Simulation summary

Li3Bi (trilithium bismuthide) [Immm] | HSE06@PBE | calculated E_gap: 0.81 eV [measured: Li3Bi (Fm-3m): band gap 0.7 eV (thermal gap)]
In2AgLiTe4 [I-4] | r2SCAN (remark: doubtful) | direction-averaged optical dielectric constant: 7.711 | directionally averaged long-wavelength refractive index: 2.777
MgBaB2O5 [C2] | sX-LDA | calculated E_gap: 5.80 eV
ordered ZnSe0.5S0.5 [P-4m2], superlattice, 3/3 stacking | PBEsol | atomic volume: 20.7 Å3/atom
AuRb2H5 [I4mm] | PBEsol (remark: without LO-TO splitting) | top zone-centre optical mode: 2035 cm⁻¹
RhIrSr2N2 [Pmmm] | optB88-vdW | calculated E_gap: 0.00 eV
Ag4HfMg [Cmmm] | OFR2 | calculated E_gap: 0.00 eV
AlGa2In2Sb5 [I-4m2] | PET-OMAD-S (machine-learned potential) (remark: without LO-TO splitting) | top zone-centre optical mode: 312 cm⁻¹
PSCl [P3m1] | rev-vdW-DF2 | ρ_calc: 2.680 g/cc | ⟨d_NN⟩: 2.454 angstrom | unit-cell parameter a: 3.469 angstrom | c-axis length: 5.857 angstrom | average nearest-neighbor distance at the 6-coordinate P site: 2.492 angstrom
Ga2CuRu [P4/mmm] | r2SCAN | atomic volume: 13.3 Å3/atom
wurtzite cadmium monosulfide, (0001) in-plane biaxial strain of +3% | PBEsol | calculated E_gap: 1.00 eV [measured: unstrained CdS (wurtzite, P63mc): band gap 2.42 eV (at Γ)]
AlGaIn3As5 [Imm2] | r2SCAN (remark: without LO-TO splitting) | top zone-centre optical mode: 357 cm⁻¹
CrB4 [Immm], -1.6% uniaxial strain along [100] | r2SCAN | lowest optical phonon frequency at Γ (imaginary shown as negative): 388.4 cm⁻¹
VMoSi [P4/nmm] | MACE-MPA-0 (machine-learned potential) (remark: doubtful: the cell is unstable against strain in DFT) | single-crystal elastic constant C11: 184.7 GPa | single-crystal elastic constant C12: 241.0 GPa | single-crystal elastic constant C13: 134.7 GPa | single-crystal elastic constant C33: 423.8 GPa | single-crystal elastic constant C44: 86.57 GPa
Cu2ScYSi2 [Imm2] | HSE06 | average DOS within approximately ±0.4 eV of the Fermi level: 0.267 states/eV per atom | maximum zone-centre vibrational frequency of the computational cell: 364.5 cm⁻¹
CuAuTiHf [P4mm] | LDA | atomic volume: 15.9 Å3/atom
ordered Mg0.75Zn0.25O [P3m1], (0001) in-plane biaxial strain of +1.5% | mBEEF | elastic strain energy: 4.327 meV per atom | ⟨σ_∥⟩ (tension positive): 3.627 GPa
SnNi2Sb [P-6m2] | LDA | atomic volume: 16.3 Å3/atom
ordered Sn1.5Si1.5Pb [Amm2], at a pressure of 2 GPa | LDA (remark: without LO-TO splitting) | top zone-centre optical mode: 418 cm⁻¹
ThCs2Cl4Br2 [C2/m] | PBEsol (remark: doubtful) | orientationally averaged effective hole mass (harmonic average): 2.445 mₑ
Hf2Ti2O [P-3m1] | r2SCAN (remark: without LO-TO splitting) | top zone-centre optical mode: 451 cm⁻¹
InNi2AgSb [P3m1] | PBEsol | atomic volume: 16.7 Å3/atom
cadmium tin diphosphide chalcopyrite, [110], [001] shear strain component = +4.5% | MACE-MPA-0 (machine-learned potential) | elastic strain energy: 4.552 meV per atom | τ_shear: 1.236 GPa
ZrSn2S5Se [P3m1], +0.8% biaxial strain in the (0001) plane | sX-LDA | calculated E_gap: 1.26 eV